First-principles data

We ran r2SCAN+rVV10 on Cu(100) with 25% of its top-layer atoms replaced by Zr (remark: the added element's arrangement is assumed) and found that its work function is 3.6 eV.
When the gas-phase dissociative ionization e⁻ + WHF2 → WHF⁺ + F + 2 e⁻ is calculated with ωB97M-V//ωB97X-D3(BJ) (remark: not checked against measurements; a ground state's spin is unsure), the thermochemical threshold energy at 0 K is 14.15 eV.
We ran r2SCAN on a molecule of O2 occupying an interstice in an amorphous oxide of In and Zn in the atomic ratio 1:5 (charge -2, as a peroxide ion, with O bonded to Zn at 1.91 Å, Zn at 1.93 Å, and O bonded to Zn at 2.02 Å, Zn at 2.18 Å, Zn at 2.37 Å) (remark: a learned potential made the glass) and found that its O-O bond length is 1.483 Å, its highest harmonic wavenumber of the defect's atoms, with the host held is 878 cm-1 and its mean Bader charge of that O is -0.71 e.
We ran DD-r2SCAN on a vanadium atom occupying an indium lattice site in bixbyite In2O3 (In site in a shell of 6 O, mean radius 2.19 Å, charge states +2 and +1 with net moments of 0 μB and 1 μB respectively) (remark: the host also self-traps holes; such values missed their lab check) and found that its emission width at 0 K (hole capture at charge +1) is 0.45 eV.